First-principles data

## Co(CO)(NO) adsorbed on Si-terminated CoSi2(111)
rev-vdW-DF2 results
shortest Co-Si distance (adsorbate Co, surface Si): 2.23 Å
shortest bond from adsorbate Co to surface Co: 2.46 Å
shortest N-Si distance (adsorbate N, surface Si): 1.79 Å
shortest N-Co distance (adsorbate N, surface Co): 1.87 Å
shortest O-Si distance (adsorbate O, surface Si): 1.81 Å
cobalt–carbon bond length in the adsorbate: 1.75 Å